Simulation summary

Formula; Case; Method; Nearest surface Ir distance from adsorbate O [Å]; Adsorbate O–C bond length [Å]; Adsorbate C–H bond length [Å]
HCOO adsorbed on Ir(111) precovered with 11.6 F per nm²; 1.03 nm² cell; rev-vdW-DF2; 2.03; 1.27; 1.10